{"compound": "Zn2SrCs2Se4(010) surface", "space_group": "#12", "system": "8.5-Å-thick slab", "method": "HSE06", "calculated energy gap [eV]": 2.2}
{"compound": "LiO(11-20) surface", "space_group": "#187", "system": "6.2-Å-thick slab", "method": "r2SCAN", "CBM depth below vacuum [eV]": 1.8}
{"compound": "Fe5Co3B4", "space_group": "Cm", "system": "Ni substituting for Fe (site 4 of 5), 1 in 15", "method": "r2SCAN", "substitution energy [eV]": 0.0}
{"compound": "ZnHg2Cd2Se5(100) surface", "space_group": "#119", "system": "6.4-Å-thick slab", "method": "HISS", "calculated direct gap E_g,dir [eV]": 1.912}